| compound | system | theory | remark | d_avg of the bonds involved in the stretching mode [Å] | k_∥ (Cartesian, interatomic, along the bond) [eV/Å²] |
|---|---|---|---|---|---|
| (101)-oriented alpha-cristobalite SiO₂ with 4.9 Q3 Si-OH surface sites per nm² | band of the O-H stretch of OH bonded to Hf (the 3rd highest in wavenumber of 3 such; one mode per cell) at the reacting site after the step O-Hf(NEtMe)(OH)2* + H2O → O-Hf(OH)3* + HNEtMe (earlier: Hf(NEtMe)4 binds at O-H and loses NEtMe as HNEtMe, then H2O replaces the grafted group's NEtMe with OH, releasing HNEtMe (twice)), 1.6 nm² surface cell | r²SCAN+rVV10 | the product may have lower forms | 0.962 | 49.6 |